Computed values

1. SrMgAl3 [I-4m2]: PET-MAD-S 1.6 (machine-learned potential) bulk modulus 46 GPa
2. CuGaAl [P4/nmm]: PET-MAD-S 1.6 (machine-learned potential) bulk modulus 94 GPa